Calculated properties

Task: estimate the r2SCAN + Landauer transport result for phosphorus on the Al sublattice at the Σ5 (310)[001] symmetric tilt grain boundary in L1₂-ordered Al3Sc (solute coverage 1.89 atoms/nm²) (remark: this method missed its lab check on pure metals' clean boundaries; may not be converged).
Answer: specific resistance added to the clean boundary's 0.31 fΩ m², specific resistance 2.10 fΩ m², mean electron reflection probability 54.9 % and Landauer conductance per area 0.2608 ×10¹⁵ S/m²

Task: estimate the PBE0-D3(BJ)/SMD//B3LYP-D4 with 12 explicit outer waters result for [Fe(NH2OH)2(H2O)4]³⁺(aq) + NH2OH(aq) ⇌ [Fe(NH2OH)3(H2O)3]³⁺(aq) + H2O (ligand, in any protonation state: hydroxylamine) (remark: the same calculation in ωB97M-V/SMD missed its lab check; the method's mean absolute error on like measurements is 2.2 log units).
Answer: log10 of the binding constant at 25 °C 5.5

Task: estimate the LAK on r2SCAN geometries result for cubic In2O3 (space group Ia-3) in which Sb replaces 3.12% of the In atoms (9.5×10²⁰ cm⁻³) (uncharged dopants in a regular array, each next to 6 oxygen atoms, r2SCAN lattice as before doping, point symmetry -3 at the dopant, SOC ignored) (remark: not checked against measurements; another form is close in energy, and other methods may prefer it).
Answer: Fermi level above the conduction band edge (undoped host with as many electrons in jellium) 1.660 eV

Q: What does DFT-r2SCAN give for an O atom (bonded to 1 In, 2 Ga and 1 Zn at 1.92 to 2.27 Å) in amorphous mixed oxide of indium, gallium and zinc in the atomic proportions 4:1:1 (defect-free, melt-quenched sample 4) (remark: such values missed their lab check; a learned potential made the glass; the sign means little, as η is near 1)?
A: The quadrupole coupling C_Q of ¹⁷O is 2.79 MHz and the field-gradient asymmetry η is 0.95.

Task: estimate the harmonic transition-state theory on r2SCAN+rVV10//rev-vdW-DF2 result for the reaction Hf(N(CH3)2)2(NH)* → Hf(N(CH3)2)(NH)* + N(CH3)2* on Hf/N-terminated HfN(100) (remark: the same calculation in rev-vdW-DF2 missed its lab check on barriers; the program warned about an electronic state).
Answer: log10 of the forward rate constant in s⁻¹ (200 °C) -2.8, log10 of the forward rate constant in s⁻¹ (300 °C) 0.0, log10 of the forward rate constant in s⁻¹ (400 °C) 2.0 and log10 of the backward rate constant in s⁻¹ (300 °C, per site at unit coverages) 2.5

Q: What does DFT-HSE06 give for Hf replacing Zn, plus added H, near the interface of an amorphous HfO2 layer on amorphous InGaZn4O7 (a-InGaZn4O7 side of interface 1, d = 2.1 Å) (remark: one site in one model; binding against interstitial H probably comes from the glass's unlike sites, not an attraction; not checked against measurements)?
A: The binding energy (positive if bound) relative to interstitial H 5.8 Å into the amorphous InGaZn4O7 (Fermi level at mid-gap of amorphous InGaZn4O7) is 0.58 eV.

Task: estimate the DFT (LDA) result for the 8-formula-unit CaTiO3 perovskite supercell with 1 Zr substituted for Ti (stress-free, space group P1, pseudocubic axes a ≤ b ≤ c, single domain at 0 K and fixed strain) (remark: the same calculation in r2SCAN+rVV10 missed its lab check; the cell is polar, so this may be a frozen ferroelectric's response; r2SCAN+rVV10 overestimates undoped CaTiO3's permittivity).
Answer: mean static permittivity 183, static permittivity along a 182, static permittivity along b 224 and static permittivity along c 142

Q: What does DFT-r2SCAN give for N on O's site in amorphous In-Zn oxide (In:Zn = 1:2) (charge 0, with N bonded to Zn at 1.87 Å, Zn at 1.89 Å, Zn at 1.90 Å) (remark: a learned potential made the glass)?
A: The Bader charge of that N is -1.12 e.

Q: What does HSE06 on r2SCAN geometries give for an O atom (bonded to 4 In; 3.84 Å from the defect) at an O vacancy (charge +2; the missing O was bonded to 3 In; nearest metals In at 2.1 Å, In at 2.5 Å, In at 3.3 Å, In at 3.4 Å and In at 3.5 Å) in In2O3 (amorphous) (remark: such values missed their lab check; a learned potential made the glass; includes a lasting rearrangement of the glass)?
A: The quadrupole coupling C_Q of ¹⁷O is -3.58 MHz.

Q: What does scalar-relativistic Hartree-Fock give for a free pair of neutral silver and thallium atoms (most stable electronic state found, E = 0 for the dissociated atoms) (remark: not checked against measurements)?
A: The interaction energy (0.4 Å apart) is 8417.6 eV, the interaction energy (0.45 Å apart) is 5880.3 eV, the interaction energy (0.5 Å apart) is 4244.6 eV, the interaction energy (0.6 Å apart) is 2374.9 eV, the interaction energy (0.7 Å apart) is 1376.1 eV and the interaction energy (0.8 Å apart) is 817.8 eV.

Task: estimate the ωB97X-D3(BJ) result for gaseous Hf(OSiH2OSiH2OSiH2OSiH2CH3)(CH3)Cp2.
Answer: dipole moment 2.19 D

Q: What does B2GP-PLYP-D3(BJ)//ωB97X-D3(BJ) give for the gas-phase dissociative electron attachment e⁻ + WO2(OEt)2 → WO2(OEt) + OEt⁻ (remark: not checked against measurements)?
A: The thermochemical threshold energy at 0 K is 3.15 eV.

Task: estimate the LAK on r2SCAN geometries result for an O atom (bonded to 3 In and 1 Zn; to 2 In and 1 Zn without the defect; 2.47 Å from the defect) at interstitial H (charge -1; as a hydroxyl; nearest metals Zn at 2.6 Å, In at 2.7 Å, In at 2.8 Å, Zn at 2.9 Å and In at 3.1 Å) in amorphous InZnO_x (In/Zn = 2/1) (remark: such values missed their lab check; a learned potential made the glass; it may ionize in a larger cell; metals trap two of the electrons, and in HSE06 such forms are almost never as stable as charge +1).
Answer: quadrupole coupling C_Q of ¹⁷O 3.72 MHz

Task: estimate the RPBE result for a trivalent carbon defect bonded to three silicon atoms near the interface of SiO2 on the polar faces of 4H-SiC (0.8 Å into the 4H-SiC from interface 2, the C face, (000-1), of 4H-SiC against SiO2, total charge 0, reaction: C• + HF → C-F + H) (remark: one path at one site in one model; not checked against measurements).
Answer: energy of the initial state relative to the neutral dangling bond alone and HF in the gas 1.27 eV, energy of the transition state relative to the neutral dangling bond alone and HF in the gas 3.61 eV, energy of the final state relative to the neutral dangling bond alone and HF in the gas 2.69 eV and reaction energy from separated reactants to separated products 2.47 eV

Task: estimate the DFT-r2SCAN result for a Zn atom (bonded to 6 O at 1.98 to 2.42 Å) in a-InGaZnO4 (cooling rate 270 K/ps) (defect-free, melt-quenched sample 7) (remark: such values missed their lab check; a learned potential made the glass).
Answer: quadrupole coupling C_Q of ⁶⁷Zn -22.2 MHz and field-gradient asymmetry η 0.06

Task: estimate the r2SCAN-D4//ωB97X-D3(BJ) result for dissociative electron capture by gaseous SiF2I to give SiF2 + I⁻ (remark: not checked against measurements).
Answer: thermochemical threshold energy at 0 K -1.48 eV

Task: estimate the rev-vdW-DF2 result for SiH2I(ads) on CoSi(100) with Co/Si termination (remark: this method missed its lab check).
Answer: formation energy (against SiH4(g), HI(g) and H2(g)) -2.73 eV

Task: estimate the DFT-HSE06 result for near-interface regular oxygen atom, a-Al2O3 on a-InGaZn4O7 (0.4 Å into the amorphous Al2O3 from interface 2, total charge +1, reaction: O-H → H on another O, sought towards the channel's middle) (remark: one path at one site in one model; not checked against measurements).
Answer: forward barrier 0.34 eV, reverse barrier 0.61 eV and reaction energy (final less initial state) -0.27 eV

Q: What does harmonic transition-state theory on r2SCAN+rVV10//rev-vdW-DF2 give for the (CH3)2NNH2 + O → CH3N(CH2)NH2 + OH reaction with all species adsorbed on Ru(0001) (remark: the same calculation in rev-vdW-DF2 missed its lab check on barriers)?
A: The log10 of the forward rate constant in s⁻¹ (200 °C, per site at unit coverages) is -1.0, the log10 of the forward rate constant in s⁻¹ (300 °C, per site at unit coverages) is 1.3, the log10 of the forward rate constant in s⁻¹ (400 °C, per site at unit coverages) is 3.0 and the log10 of the backward rate constant in s⁻¹ (300 °C, per site at unit coverages) is 3.1.

Q: What does ωB97M(2)//PBE0-D3(BJ) give for the gas-phase reaction VCp2 + NH3 → VCp(NH2) + CpH (remark: not checked against measurements; the saddle lies below the separated products; the barrier from the reactants' complex may be much higher)?
A: The activation enthalpy at 298 K (one step, from separated reactants) is 170.2 kJ/mol.

Q: What does r2SCAN+rVV10 give for wurtzite ZnO with Ca on 8.33% of the cation sites (stress-free, one quasi-random Zn44Ca4O48 cell) (remark: this method missed its lab check)?
A: The optical permittivity perpendicular to c is 4.21 and the optical permittivity along c is 4.26.

Q: What does ωB97X-D3(BJ) give for gaseous SiF(OH)2⁻ (singlet, anion of: fluorodihydroxosilicon)?
A: The Hirshfeld charge on the Si atom is -0.07 e, the Hirshfeld charge on the F atom is -0.33 e, the least positive Hirshfeld charge on one hydroxo ligand is -0.31 e and the most positive Hirshfeld charge on one hydroxo ligand is -0.30 e.

Task: estimate the harmonic transition-state theory on rev-vdW-DF2 result for the Ir(CH2CHCH2)(CO)3 + O → Ir(CO)3 + CH2CH(CH2)O reaction with all species adsorbed on Ir(111) (remark: this method missed its lab check on barriers; the saddle is only one stage's, and another may be higher; the barrier may be far too high, as the path may not begin at the reactant's lowest pose; DFT didn't follow the whole path).
Answer: log10 of the backward rate constant in s⁻¹ (300 °C, per site at unit coverages) -9.9

Task: estimate the DD-r2SCAN + one-dimensional multiphonon theory with HSE06 coupling result for Rh on Ge's site in diamond-cubic Ge [Fd-3m] (net spin 1 μB at charge 0 and 0 μB at charge -1) (remark: the carrier changes its orbital on the way; from an extrapolated curve; other routes probably dominate; such values missed their lab check badly, and real capture can be far faster).
Answer: direct multiphonon capture cross-section at 300 K (hole capture at charge -1) 1.4e-15 cm²